Calculated properties

[VOCl$_{2}$(H$_{2}$O)$_{3}$]⁺ cation in water, distorted octahedral coordination, spin singlet / ωB97M-V/SMD//B3LYP-D4 with no outer waters / minimum vanadium–chlorine Wiberg bond index 0.92 / maximum V–Cl bond order (Wiberg) 0.93 / V–O(oxo) Wiberg bond order 2.25 / smallest WBI between V and a coordinated water molecule 0.17 / greatest V–O$_{w}$ Wiberg index among the water ligands 0.34